Computed values

| compound | symmetry | functional | remark | E_form [eV/atom] |
|---|---|---|---|---|
| Cu5Ru | R32, no. 155 | LDA | doubtful: it includes the strain energy of another functional's geometry | 0.23 |